| Compound | Method | Remark | Electronic energy of reaction [eV] | Reaction free energy ΔG(T = 200 °C, p$_{i}$ = 1 bar for each gas) [eV] | Reaction free energy ΔG(T = 300 °C, p$_{i}$ = 1 bar for each gas) [eV] | Reaction free energy ΔG(T = 400 °C, p$_{i}$ = 1 bar for each gas) [eV] |
|---|---|---|---|---|---|---|
| reaction MoHCp(CO)3(g) + 3/4 CH3OH(g) → Mo(s) + CpH(g) + 3/8 CH2CHCCH(g) + 3/2 CO2(g) + 3/4 HCHO(g) | rev-vdW-DF2 | this method missed its lab check, putting depositions too far uphill | 1.06 | -0.18 | -0.42 | -0.66 |
| reaction RuCl2(CO)3(g) → Ru(s) + Cl2(g) + 3 CO(g) | optB88-vdW//rev-vdW-DF2 | this method missed its lab check, putting depositions too far uphill | 3.96 | 1.85 | 1.45 | 1.06 |